First-principles data

When In2O3 (Ia-3) with Se on 1.04% of the O sites (4.8×10²⁰ cm⁻³) (periodic array of neutral dopants, at the undoped r2SCAN lattice, no spin-orbit coupling) is calculated with TASK on r2SCAN geometries (remark: not checked against measurements; other states lie between the host-like edges), the calculated energy gap between the highest occupied and lowest unoccupied bands of the doped cell on the k-point mesh is 1.964 eV.

We ran r2SCAN on Ce-doped cubic SrTiO3 (Pm-3m) with 12.5% of the Ti sites substituted (2.1×10²¹ cm⁻³) (periodic array of neutral dopants, at the undoped r2SCAN lattice, no spin-orbit coupling) (remark: not checked against measurements; forms that distort the whole host were lower; other states lie between the host-like edges) and found that its calculated energy gap between the highest occupied and lowest unoccupied bands of the doped cell on the k-point mesh is 2.332 eV.

When ZnO (hexagonal, P63mc) with 2.78% Tl occupancy on the Zn site (1.2×10²¹ cm⁻³) (regularly spaced neutral dopants, constrained to the pristine r2SCAN cell, no SO coupling) is calculated with TASK on r2SCAN geometries (remark: not checked against measurements; a negative gap means that bands overlap; its carriers are neither clearly free nor bound), the calculated energy gap between the highest occupied and lowest unoccupied bands of the doped cell on the k-point mesh is -0.106 eV.